First-principles data

3C-silicon carbide (space group F-43m), B incorporated on the C sublattice, 3C polytype, charge +1, spin 1, about C3v symmetry, nucleus: C with 4 Si at 1.86 to 1.89 Å, 3.17 Å from the atom with the most spin, mean of 3 alike by r2SCAN on HSE06 geometries (remark: the ground state is unsure; in a test radical the isotropic part was over 25% off the all-electron value) -> carbon-13 contact hyperfine coupling 2.10 MHz, dipolar ¹³C hyperfine coupling constant T (A∥ = a_iso + 2T) 1.79 MHz